Compound, Case, Theory, Calculated smallest valence-to-conduction band gap at the same k-point [eV]
1T-hafnium disulfide, "free-standing 2D crystal, 4 layers thick", vdW-DF-cx, 1.820